r2SCAN+rVV10 gives NaNbF6 (Fm-3m, no. 225) a D_calc of 2.67 g/cm³ and a crystal binding energy relative to isolated atoms of 5.02 eV/atom. r2SCAN, from the optical spectrum gives NaSb (P4/mmm, no. 123) a Drude plasma frequency of 7.59 eV. r2SCAN+rVV10 gives Na2TeCl6 (P-31m, no. 162) a net magnetization of 0.0 μ_B/atom. G₀W₀@r2SCAN gives Na3PSe2S2 (Fmm2, no. 42) a smallest direct energy gap from single-shot GW with r²SCAN orbitals and eigenvalues of 3.50 eV and a direct QP gap minus fundamental QP gap (G_0W_0 from r2SCAN) of 0.00 eV. HSE gives CsRbO (F-43m, no. 216) a calculated lowest direct bandgap of 3.44 eV. r2SCAN+rVV10 gives Rb2KAu3Sb2 (R-3m, no. 166) (remark: without LO-TO splitting) a highest optical phonon frequency at Γ of 188 cm-1. r2SCAN+rVV10 predicts that SrGaH5 (R-3c, no. 167) has an enthalpy of formation of -0.3 eV/atom. r²SCAN gives AgInSn2S4 (C2/m, no. 12) a clamped-ion dielectric permittivity ε(∞) of 11.05. r2SCAN+rVV10 gives NaSbO2 (C2/c, no. 15) an enthalpy of formation of -1.7 eV/atom. phonons at Γ and the response to a field (r2SCAN+rVV10) gives Lu2MgSe4 (R-3m) (temperature: 300, bands: hse06, carriers: holes, doping: 19) a static dielectric constant used in AMSET of 13.6 and a polar phonon effective energy ħω_eff of 28 meV. r2SCAN+rVV10 gives HgScO2 (R-3m) an enthalpy of formation of -2.4 eV/atom. r2SCAN+rVV10 gives SbSeI (F-43m, no. 216) a net magnetization of 0.0 μ_B/atom.